Within DFT-PBE, ordered In1.5Ga0.5O3 (R3, No. 146) (+2.4% biaxial strain in (0001), no Poisson relaxation) (remark: doubtful) is found to have a strain energy of 17.35 meV atom⁻¹.
pre-perovskite PbTiO3 (I4/m) (-2.25% biaxial strain in the (110) plane) was studied in DFT (r2SCAN) (remark: doubtful: it includes the strain energy of another functional's geometry), where its strain energy equals 2.617 meV atom⁻¹.
Within PET-MAD-S 1.6 (machine-learned potential), SnSi5Ge6 (C2, No. 5) ((010) biaxial strain, ε = -2%) is found to have a strain energy of 6.785 meV atom⁻¹ and a direction-averaged in-plane stress σ_ip (positive for tension) of -2.535 GPa.
LaLuO3 (P3m1, No. 156) ((0001) biaxial strain, ε = +3%) was studied in DFT-PBEsol, where its strain energy equals 18.79 meV atom⁻¹ and its direction-averaged in-plane stress σ_ip (positive for tension) equals 6.879 GPa.
Within rigid-ion Morse (force field), MgO (Pm-3n, No. 223) ((001) biaxial strain, ε = -3%) is found to have a strain energy of 15.68 meV atom⁻¹ and a direction-averaged in-plane stress σ_ip (positive for tension) of -5.731 GPa.
Within MACE-MPA-0 (machine-learned potential), TaVCSi (R3m) (+0.75% biaxial strain in the (0001) plane) is found to have a strain energy of 1.147 meV atom⁻¹ and a direction-averaged in-plane stress σ_ip (positive for tension) of 1.850 GPa.
Within SCAN, Na2BiSbO6 (R3, No. 146) ((0001) biaxial strain, ε = -0.5%) is found to have a strain energy of 0.637 meV atom⁻¹ and a direction-averaged in-plane stress σ_ip (positive for tension) of -1.406 GPa.
LiIO3 (P63) (+2% biaxial strain in the (0001) plane) was studied in PW91, where its strain energy equals 3.679 meV atom⁻¹ and its direction-averaged in-plane stress σ_ip (positive for tension) equals 2.276 GPa.
Within PET-OMat-S (machine-learned potential), Fe2PtNi9 (Cmmm, No. 65) (+0.8% axial strain in the [100] direction) is found to have a strain energy of 0.533 meV atom⁻¹ and a longitudinal stress in uniaxial tension (+) or compression (−) of 1.845 GPa.
Within DFT (r2SCAN), CoNi4Si10 (I4/m, No. 87) ((001) biaxial strain, ε = -1%) (remark: doubtful) is found to have a strain energy of 1.887 meV atom⁻¹.
TaMo (R-3m, No. 166) ((0001) biaxial strain, ε = +1.5%) was studied in DFT-PBEsol (remark: doubtful), where its strain energy equals 7.243 meV atom⁻¹.
Zn3Si2GeN6 (P31m, No. 157) (+0.8% axial strain in the [11-20] direction) was studied in PET-OMat-S (machine-learned potential), where its strain energy equals 0.501 meV atom⁻¹ and its longitudinal stress in uniaxial tension (+) or compression (−) equals 1.847 GPa.
VSnS4 (P3m1, No. 156) ((0001) biaxial strain, ε = -2.25%) was studied in PET-OMat-S+D3(BJ) (machine-learned potential), where its strain energy equals 9.146 meV atom⁻¹ and its direction-averaged in-plane stress σ_ip (positive for tension) equals -3.350 GPa.
KLaTi2O6 (Pmm2, No. 25) (uniaxially strained by +2.4% along [001], zero transverse strain) was studied in DFT-PBE, where its strain energy equals 1.165 meV atom⁻¹ and its longitudinal stress in uniaxial tension (+) or compression (−) equals 1.494 GPa.
Sn5Ge3Si2 (Cm) (+1% biaxial strain in the (001) plane) was studied in DFT-PBE, where its strain energy equals 1.537 meV atom⁻¹ and its direction-averaged in-plane stress σ_ip (positive for tension) equals 0.931 GPa.
Within PET-OMat-S (machine-learned potential), Ga5PAs4 (I-4) (+1.5% biaxial strain in the (001) plane) is found to have a strain energy of 3.387 meV atom⁻¹ and a direction-averaged in-plane stress σ_ip (positive for tension) of 1.518 GPa.